Simulation summary

When Pt3Sn in P63/mmc is calculated with r2SCAN, the interband ε_2 at 0.5 eV is 39, the interband ε_2 at 0.75 eV is 32, the interband ε_2 at 1 eV is 34, the interband ε_2 at 1.25 eV is 28, the interband ε_2 at 1.5 eV is 19 and the interband ε_2 at 2 eV is 20.
When BaPd4Ga6 in P-6m2 is calculated with r2SCAN, the interband ε_2 at 3 eV is 9.2 and the interband ε_2 at 5 eV is 6.2.
When Zr4AlGe in I422 is calculated with r2SCAN, the interband ε_2 at 3 eV is 13 and the interband ε_2 at 5 eV is 9.5.
We ran r2SCAN on CaLaNi4 in F-43m and found that its interband ε_2 at 3 eV is 14 and its interband ε_2 at 5 eV is 9.7.
When Sc2Ag3Zn4 in P-3m1 is calculated with r2SCAN, the interband ε_2 at 0.5 eV is 76, the interband ε_2 at 0.75 eV is 42, the interband ε_2 at 1 eV is 32, the interband ε_2 at 1.25 eV is 26, the interband ε_2 at 1.5 eV is 27 and the interband ε_2 at 2 eV is 14.
When MnNi8 in I4/mmm is calculated with r2SCAN, the interband ε_2 at 0.5 eV is 61, the interband ε_2 at 0.75 eV is 38, the interband ε_2 at 1 eV is 32, the interband ε_2 at 1.25 eV is 27, the interband ε_2 at 1.5 eV is 26 and the interband ε_2 at 2 eV is 26.
We ran r2SCAN on Sc3TiCo4 in P4/mmm and found that its interband ε_2 at 3 eV is 19 and its interband ε_2 at 5 eV is 9.6.
We ran r2SCAN on SmCoGa4 in Cmcm and found that its interband ε_2 at 0.5 eV is 45, its interband ε_2 at 0.75 eV is 52, its interband ε_2 at 1 eV is 40, its interband ε_2 at 1.25 eV is 35, its interband ε_2 at 1.5 eV is 27 and its interband ε_2 at 2 eV is 25.
When Mg6AuAl2 in P-62m is calculated with r2SCAN, the interband ε_2 at 3 eV is 7.2 and the interband ε_2 at 5 eV is 1.5.
When Ag6Au2Zn in C2/m is calculated with r2SCAN, the interband ε_2 at 3 eV is 3.8 and the interband ε_2 at 5 eV is 3.8.
When Ac4RhIr2 in C2/m is calculated with r2SCAN, the interband ε_2 at 0.5 eV is 23, the interband ε_2 at 0.75 eV is 18, the interband ε_2 at 1 eV is 18, the interband ε_2 at 1.25 eV is 21, the interband ε_2 at 1.5 eV is 19 and the interband ε_2 at 2 eV is 16.
We ran r2SCAN on Ti2ZnIn in I4/mmm and found that its interband ε_2 at 0.5 eV is 22, its interband ε_2 at 0.75 eV is 24, its interband ε_2 at 1 eV is 28, its interband ε_2 at 1.25 eV is 29, its interband ε_2 at 1.5 eV is 24 and its interband ε_2 at 2 eV is 18.